Simulation summary

Formula; Space group; Functional; Absorption cross section per unit volume of a small sphere in water from 400 to 700 nm [μm²/μm³]; Absorption cross section per unit volume of a small sphere in water from 700 to 1350 nm [μm²/μm³]
Y₃Au₇Ge₄; C2/m, no. 12; r2SCAN; 15; 4.6
TmRuGe; Pnma; r2SCAN; 15; 5.5
Sc8SiSe4S3; R-3m; r2SCAN; 25; 15
Y₃HfSb₅; P6₃/mcm, no. 193; r2SCAN+rVV10; 12; 3.9
Fe4Ga; I4/m; r2SCAN; 17; 5.9
NiPt; I4/mmm, no. 139; r2SCAN; 14; 2.8
Li₂Pt₃B; P4₃32, no. 212; r2SCAN; 19; 4.6
Ti₈PdAg₃; P4/mmm, no. 123; r2SCAN; 14; 3.8
La2Rh2In; Immm; r2SCAN; 14; 6.4
Sr₃Ni₄Sn₄; Immm, no. 71; r2SCAN; 30; 7.4
Ni₅AlB₂; Immm, no. 71; r2SCAN; 19; 4.7
Pd₅In₂Sn; I4/mmm, no. 139; r2SCAN; 27; 5.1
Y₃Sc₂Cu₃; Immm, no. 71; r2SCAN; 26; 6.8
NiPd3Sb2; Cmc21; r2SCAN; 18; 4.2
NbPd₁₂Cu₃; P4/mmm, no. 123; r2SCAN; 14; 3.3
Y₂MgCu₃Ge₄; P4̄m2, no. 115; r2SCAN; 14; 5.5